Calculated properties

The reaction AlCl3(g) → AlCl2* + Cl* (dissociative adsorption) at two neighbouring atoms of a step's edge (bare C and bare C) on otherwise H-covered 4H-SiC(0001) with bilayer steps (2.62 nm² cell) was studied in r2SCAN+rVV10 (remark: not checked against measurements), where its energy of the product relative to the separated reactants equals -1.60 eV.
the gas-phase reaction SeMe2 + H2O → SeMe(OH) + CH4 was studied in transition-state theory on ωB97M(2)//PBE0-D3(BJ) (remark: not checked against measurements; the barrier from the reactants' complex may be much higher), where its log10(k_obs/s⁻¹) under pseudo-first-order conditions, 100 Pa co-reactant, 200 °C equals -36.4, its log10(k_obs/s⁻¹) under pseudo-first-order conditions, 100 Pa co-reactant, 300 °C equals -29.5 and its log10(k_obs/s⁻¹) under pseudo-first-order conditions, 100 Pa co-reactant, 400 °C equals -24.6.
Within PBE0-D3(BJ) on r2SCAN+rVV10 geometries, the reaction Si-C + H2O → Si-OH + H-C of one molecule with one Si-C bond in amorphous Si₄₂C₁₀O₆₄ cell representing H-free SiOC with 9 at.% C (for a representative 1.89 Å bond between the Si under attack (bound to 3 O, 1 C) and the leaving-group C (bound to 4 Si, at 107°, 114° and 117° to the bond)) (remark: the same calculation in r2SCAN+rVV10 missed its lab check on reaction energies; the glass is a bond-switching model) is found to have an energy of reaction from the separated gas molecule and glass, negative when energetically favored of 0.86 eV.
Within r2SCAN molecular dynamics, one impact of a neutral 50 eV Ar atom on Si(100)-(2×1), with one Cl on each dimer atom (incident along the normal, aimed at a point 0.1 Å from the highest atom, which is Cl, on a line that passes 0.10 Å from Cl 1.9 Å above the top and 0.67 Å from Si at the top, slab at 0 K, depths below the host's highest atom, negative above it) (remark: one trajectory, not a mean) is found to have a distance from the projectile to the nearest atom at 54.7 fs of 3.45 Å, a distance from the projectile to the nearest atom at 92.1 fs of 3.14 Å, a distance from the projectile to the nearest atom at 133.7 fs of 3.16 Å, a distance from the projectile to the nearest atom at 173.9 fs of 3.44 Å and a distance from the projectile to the nearest atom at 215.9 fs of 3.87 Å.
Within ωB97M-V//ωB97X-D3(BJ), the gas-phase dissociative ionization e⁻ + Y(OMe) → Y + OCH3⁺ (rearranged) + 2 e⁻ (remark: not checked against measurements; an atom's spin-orbit lowering may be too small) is found to have a thermodynamic energy threshold E_thr at 0 K of 12.24 eV.
Within HSE06, Cd_{Mg} in rocksalt MgO (minimum-energy configuration at every charge state) (remark: the supercell may bias an open shell's anisotropy; not checked against measurements) is found to have a lowest diagonal component of the elastic dipole tensor in its principal axes, for charge state +1 and a Fermi level at the valence band edge (positive if it swells the crystal) of 7.5 eV, an intermediate principal component of the defect elastic dipole in charge state +1, Fermi energy at the valence-band maximum, positive for a defect that expands the host of 7.5 eV and a maximum eigenvalue of the elastic dipole tensor Pij for q = +1 and EF = E_VBM (positive = expansive) of 11.4 eV.
Within rev-vdW-DF2, the reaction SiH2N(CH3)2* → SiHN(CH3)2* + H* on Si-terminated hexagonal MoSi2(10-11) (remark: the surface itself rearranges) is found to have a Si–H distance in the transition state, breaking bond of 2.15 Å, an absolute value of the transition-state imaginary frequency, frozen slab of 385 cm^-1, a net adsorbate charge at the transition state from Bader analysis of -0.54 e and a zero-point energy contribution to the forward activation barrier of -0.06 eV.
Within HSE06, Ru_{Zn} in wurtzite ZnO (P6₃mc) (minimum-energy configuration at every charge state) (remark: not checked against measurements) is found to have a formation enthalpy change ΔHf of the defect (q = +1, EF = E_VBM) at -1.5% hydrostatic volumetric strain of 109 meV, a formation enthalpy change ΔHf of the defect (q = +1, EF = E_VBM) at +1.5% hydrostatic volumetric strain of -106 meV, a ΔE_form (-2% biaxial strain, (001) plane, q = +1, EF at VBM) of 172 meV, a ΔE_form (+2% biaxial strain, (001) plane, q = +1, EF at VBM) of -195 meV, an E_form(ε = -1%) − E_form(ε = 0), uniaxial σ ∥ [100], q = +1, EF = EV, lowest-energy orientation of 41 meV and an E_form(ε = +1%) − E_form(ε = 0), uniaxial σ ∥ [100], q = +1, EF = EV, lowest-energy orientation of -12 meV.
aqueous-phase Si–O bond scission by HF + H₃O⁺ in the SiO₂ model cluster Si(OSiH₃)₃-OH (3 more waters included explicitly, 1 mol dm⁻³ etchant with its components already associated, proceeds associatively) was studied in ωB97M-V/C-PCM//B3LYP-D4 (remark: this method missed its lab check), where its reactant-complex free energy at 25 °C, referenced to the free reactants equals 30.6 kJ/mol, its ΔG(separated reactants → TS1) for Si-F formation with 2 H transfers at 25 °C equals 80.7 kJ/mol, its Gibbs free energy of the first intermediate (adduct) relative to the separated reactants at 25 °C equals 60.5 kJ/mol, its free energy of intermediate 2 (an adduct) with respect to the isolated reactants at 25 °C equals 41.0 kJ/mol, its ΔG‡ for Si-O bond cleavage via TS3 measured from the separated reactants at 25 °C equals 42.2 kJ/mol and its Gibbs free energy of the product complex relative to the separated reactants at 25 °C equals 6.1 kJ/mol.
interstitial F in amorphous Ga-Zn-O with an Ga/Zn atomic ratio of 1/1 (site occupied as fluoride at defect charge -1, F bound 1.88 Å from Ga and 2.15 Å from Zn, electron chemical potential at the CBM, ½F₂ reference state) was studied in DD-PBE0 (remark: a learned potential made the glass; not checked against measurements; one site in one model), where its defect formation energy, q = -1 equals -4.45 eV.
a neutral Co atom interacting with a neutral Zn atom in vacuum (lowest state found, referenced to the free atoms) was studied in scalar-relativistic r2SCAN (remark: not checked against measurements; r2SCAN's free Co atom has a configuration that isn't the lowest in CCSD(T)), where its interaction energy at a separation of 1.5 Å equals 8.327 eV, its interaction energy at a separation of 1.6 Å equals 4.895 eV, its interaction energy at a separation of 1.8 Å equals 1.224 eV, its interaction energy at a separation of 2 Å equals -0.255 eV and its interaction energy at a separation of 2.2 Å equals -0.752 eV.
A Ga atom (bonded to 4 O; 3.23 Å from the defect) at interstitial H (charge -1; as H on metal; nearest metals Zn at 1.6 Å, In at 2.1 Å, Ga at 2.4 Å, Ga at 3.1 Å and Ga at 3.2 Å) in amorphous oxide with a metal composition of In:Ga:Zn = 1:3:2 was studied in r²SCAN (remark: not checked against measurements; a learned potential made the glass; usually not the lowest form at this charge; includes a lasting rearrangement of the glass; without the cell's charged background, about 0.2 eV higher per unit of positive charge; with the core hole its sign may differ), where its initial-state Ga 1s core-level shift (CLS) from the mean Ga binding energy in the defect-free film equals 0.16 eV and its initial-state chemical shift of the Ga 1s XPS binding energy from the same atom's defect-free value equals -0.05 eV.
gaseous Si2F6 (name: hexafluorodisilane) was studied in ωB97M-V//ωB97X-D3(BJ), where its Si 3p character of the excess-electron orbital in the relaxed anion equals 42 %, its Si 3s character of the excess-electron orbital in the relaxed anion equals 30 %, its F 2p character of the excess-electron orbital in the relaxed anion equals 16 %, its residual weight of the relaxed anion's extra-electron orbital after projecting out the occupied free-atom shells equals 10 % and its RMS orbital radius of the additional electron in the relaxed negative ion equals 1.9 Å.
a 3-atom Mg cluster on bare α-Al2O3(0001) (unreacted with the surface) was studied in r2SCAN+rVV10 (remark: this method missed its lab check), where its energy of the heaped or upright form less the flat-lying form equals 1.09 eV.
B_Ge at the ESF on the (111) plane in Ge (Fd-3m) (q = -1) was studied in r2SCAN (VASP) (remark: not checked against measurements), where its segregation energy at the site closest to the fault plane (negative = bound) equals 0.024 eV and its ΔE_seg (most favorable site near the fault, negative = segregation favored) equals 0.020 eV.
a freestanding (11-20)-oriented film of wurtzite GaN (P63mc, 10 cation layers thick) (29 Å² surface cell, 1 H₂O added to each of the top and bottom faces) was studied in r2SCAN on r2SCAN+rVV10 geometries (remark: not checked against measurements; sensitive to the arrangement of H), where its abs(E_vac(top face) − E_vac(bottom face)) equals 0.00 eV.